First-principles data

BN [F-43m], interstitial O, charge -2 | DFT (r2SCAN) | on-site force constant of O (in any direction): 45.2 eV/Å²
amorphous In-Ga-Zn oxide (In:Ga:Zn = 4:1:1), In atom (with a share of the trapped electrons; neighbours O at 2.21, 2.28, 2.32, 2.33 and 2.36 Å; nearest metal Ga at 3.23 Å; 1.97 Å from the defect) at an O vacancy (charge 0; the missing O was bonded to 3 In and 1 Zn; nearest metals In at 1.9 Å, In at 2.0 Å, In at 2.4 Å, Zn at 2.7 Å and Ga at 3.6 Å) | DFT (r2SCAN) (remark: such values missed their lab check, which had only other elements; a learned potential made the glass; it may ionize in a larger cell; the sign means little, as η is near 1) | quadrupole coupling C_Q of ¹¹⁵In: -105 MHz | field-gradient asymmetry η: 0.98